{"formula": "deposition of solid W from one WOF4(g) and 3 HCOOH(g), releasing 3 CO2(g), H2O(g) and 4 HF(g)", "xc": "r2SCAN+rVV10//rev-vdW-DF2", "remark": "this method missed its lab check, putting depositions too far uphill", "ΔE_el for the reaction [eV]": 2.30, "reaction free energy at 200 °C with each gas at 1 bar [eV]": -0.26, "reaction free energy at 300 °C with each gas at 1 bar [eV]": -0.76, "reaction free energy at 400 °C with each gas at 1 bar [eV]": -1.27}
{"formula": "the reaction Hf(N(CH3)2)3Cp(g) + 1/3 Si3H8(g) → HfSi(s) + 4 C2H4(g) + 3 HCN(g) + 10/3 H2(g)", "xc": "rev-vdW-DF2", "remark": "this method missed its lab check, putting depositions too far uphill", "ΔE_el for the reaction [eV]": 8.08, "reaction free energy at 200 °C with each gas at 1 bar [eV]": 0.94, "reaction free energy at 300 °C with each gas at 1 bar [eV]": -0.34, "reaction free energy at 400 °C with each gas at 1 bar [eV]": -1.63}
{"formula": "deposition reaction Co(CH2CHCH2)(CO)3 + 3 HCOOH → Co + 9 CO + 11/2 H2 (solid Co, all other species gaseous)", "xc": "optB88-vdW//rev-vdW-DF2", "remark": "this method missed its lab check, putting depositions too far uphill", "ΔE_el for the reaction [eV]": 9.23, "reaction free energy at 200 °C with each gas at 1 bar [eV]": 0.82, "reaction free energy at 300 °C with each gas at 1 bar [eV]": -0.61, "reaction free energy at 400 °C with each gas at 1 bar [eV]": -2.04}
{"formula": "reaction Mo(PhEt)2(g) + 32 H2O(g) → Mo(s) + 16 CO2(g) + 42 H2(g)", "case": "PhEt: ethylbenzene", "xc": "r2SCAN+rVV10//rev-vdW-DF2", "remark": "this method missed its lab check, putting depositions too far uphill", "ΔE_el for the reaction [eV]": 18.71, "reaction free energy at 200 °C with each gas at 1 bar [eV]": -1.53, "reaction free energy at 300 °C with each gas at 1 bar [eV]": -4.20, "reaction free energy at 400 °C with each gas at 1 bar [eV]": -6.98}
{"formula": "reaction ZrBr4(g) + 4 SiH2I2(g) → ZrSi2(s) + 2 SiBr2(g) + 4 H2(g) + 8 I(g)", "xc": "rev-vdW-DF2", "remark": "this method missed its lab check, putting depositions too far uphill", "ΔE_el for the reaction [eV]": 17.01, "reaction free energy at 200 °C with each gas at 1 bar [eV]": 12.36, "reaction free energy at 300 °C with each gas at 1 bar [eV]": 11.42, "reaction free energy at 400 °C with each gas at 1 bar [eV]": 10.48}
{"formula": "reaction Cu(hfac)2(g) + N2H4(g) → Cu(s) + 2 Hhfac(g) + NHNH(g)", "case": "Hhfac: hexafluoroacetylacetone (enol), hfac: hexafluoroacetylacetonate", "xc": "rev-vdW-DF2", "remark": "this method missed its lab check, putting depositions too far uphill", "ΔE_el for the reaction [eV]": 0.30, "reaction free energy at 200 °C with each gas at 1 bar [eV]": -0.73, "reaction free energy at 300 °C with each gas at 1 bar [eV]": -0.92, "reaction free energy at 400 °C with each gas at 1 bar [eV]": -1.10}
{"formula": "reaction Ir(C2H4)2(acac)(g) + 7 H2O(g) → Ir(s) + 9 CO(g) + 29/2 H2(g)", "case": "acac: acetylacetonate", "xc": "optB88-vdW//rev-vdW-DF2", "remark": "this method missed its lab check, putting depositions too far uphill", "ΔE_el for the reaction [eV]": 13.44, "reaction free energy at 200 °C with each gas at 1 bar [eV]": 0.48, "reaction free energy at 300 °C with each gas at 1 bar [eV]": -1.56, "reaction free energy at 400 °C with each gas at 1 bar [eV]": -3.62}
{"formula": "reaction Ni(CH2CHCH2)Cp(g) + 3/2 CH3OH(g) → Ni(s) + 8/3 CH3CHCH2(g) + 3/2 CO(g)", "xc": "rev-vdW-DF2", "remark": "this method missed its lab check, putting depositions too far uphill", "ΔE_el for the reaction [eV]": 0.11, "reaction free energy at 200 °C with each gas at 1 bar [eV]": -1.46, "reaction free energy at 300 °C with each gas at 1 bar [eV]": -1.76, "reaction free energy at 400 °C with each gas at 1 bar [eV]": -2.05}
{"formula": "deposition reaction Rh(CH2CHCH2)(CO)2 + 3 HCOOH → Rh + 8 CO + 11/2 H2 (solid Rh, all other species gaseous)", "xc": "r2SCAN+rVV10//rev-vdW-DF2", "remark": "this method missed its lab check, putting depositions too far uphill", "ΔE_el for the reaction [eV]": 9.19, "reaction free energy at 200 °C with each gas at 1 bar [eV]": 1.62, "reaction free energy at 300 °C with each gas at 1 bar [eV]": 0.35, "reaction free energy at 400 °C with each gas at 1 bar [eV]": -0.93}
{"formula": "net deposition reaction MoCl5 (g) + 39⁄4 SiH2I2 (g) -> MoSi2 (s) + 5⁄4 SiCl4 (g) + 13⁄2 SiHI3 (g) + 13⁄2 H2 (g)", "xc": "RPBE//rev-vdW-DF2", "remark": "this method missed its lab check, putting depositions too far uphill", "ΔE_el for the reaction [eV]": -4.13, "reaction free energy at 200 °C with each gas at 1 bar [eV]": -5.41, "reaction free energy at 300 °C with each gas at 1 bar [eV]": -5.63, "reaction free energy at 400 °C with each gas at 1 bar [eV]": -5.87}
{"formula": "the reaction Ni(iPr-amd)2(g) + AlH(CH3)2(g) → NiAl(s) + HiPr-amd(g) + CH3CHCH2(g) + CH3CCH(g) + CH3CN(g) + HCN(g) + 5/2 H2(g) + CH4(g)", "case": "HiPr-amd: N,N'-diisopropylacetamidine, iPr-amd: N,N'-diisopropylacetamidinate", "xc": "r2SCAN+rVV10//rev-vdW-DF2", "remark": "this method missed its lab check, putting depositions too far uphill", "ΔE_el for the reaction [eV]": 3.36, "reaction free energy at 200 °C with each gas at 1 bar [eV]": -1.92, "reaction free energy at 300 °C with each gas at 1 bar [eV]": -2.87, "reaction free energy at 400 °C with each gas at 1 bar [eV]": -3.82}
{"formula": "reaction 2 Ni(dmap)2(g) + SiHCl3(g) + H2(g) → Ni2Si(s) + 2 Hdmap(g) + 2 CH3N(CH3)CH2C(CH3)O(g) + 3 HCl(g)", "case": "Hdmap: 1-dimethylamino-2-propanol, dmap: 1-dimethylamino-2-propoxide", "xc": "RPBE//rev-vdW-DF2", "remark": "this method missed its lab check, putting depositions too far uphill", "ΔE_el for the reaction [eV]": -0.56, "reaction free energy at 200 °C with each gas at 1 bar [eV]": -3.76, "reaction free energy at 300 °C with each gas at 1 bar [eV]": -4.39, "reaction free energy at 400 °C with each gas at 1 bar [eV]": -5.02}
{"formula": "the reaction Co(Me-amd)2(g) + Si2H6(g) → CoSi2(s) + 2 CH3CHNCH3(g) + 2 HCN(g) + 4 H2(g)", "case": "Me-amd: N,N'-dimethylacetamidinate", "xc": "r2SCAN+rVV10//rev-vdW-DF2", "remark": "this method missed its lab check, putting depositions too far uphill", "ΔE_el for the reaction [eV]": 1.40, "reaction free energy at 200 °C with each gas at 1 bar [eV]": -2.77, "reaction free energy at 300 °C with each gas at 1 bar [eV]": -3.52, "reaction free energy at 400 °C with each gas at 1 bar [eV]": -4.26}
{"formula": "the reaction Ti(CH3)Cl3(g) + 2 SiH3N(CH3)2(g) → TiSi2(s) + 2 CH3NCH2(g) + 2 H2(g) + CH4(g) + 3 HCl(g)", "xc": "r2SCAN+rVV10//rev-vdW-DF2", "remark": "this method missed its lab check, putting depositions too far uphill", "ΔE_el for the reaction [eV]": 4.39, "reaction free energy at 200 °C with each gas at 1 bar [eV]": 1.22, "reaction free energy at 300 °C with each gas at 1 bar [eV]": 0.63, "reaction free energy at 400 °C with each gas at 1 bar [eV]": 0.05}
{"formula": "conversion of RuO4(g) + 4/3 SiH4(g) into Ru(s) + 4/3 SiO(g) + 8/3 H2O(g)", "xc": "optB88-vdW//rev-vdW-DF2", "remark": "this method missed its lab check, putting depositions too far uphill", "ΔE_el for the reaction [eV]": -4.45, "reaction free energy at 200 °C with each gas at 1 bar [eV]": -5.36, "reaction free energy at 300 °C with each gas at 1 bar [eV]": -5.63, "reaction free energy at 400 °C with each gas at 1 bar [eV]": -5.89}
{"formula": "PtF6 (g) + 3 CH3CH2OH (g) = Pt (s) + 3 CH3CHO (g) + 6 HF (g)", "xc": "r2SCAN+rVV10//rev-vdW-DF2", "remark": "this method missed its lab check, putting depositions too far uphill", "ΔE_el for the reaction [eV]": -5.69, "reaction free energy at 200 °C with each gas at 1 bar [eV]": -9.55, "reaction free energy at 300 °C with each gas at 1 bar [eV]": -10.26, "reaction free energy at 400 °C with each gas at 1 bar [eV]": -10.98}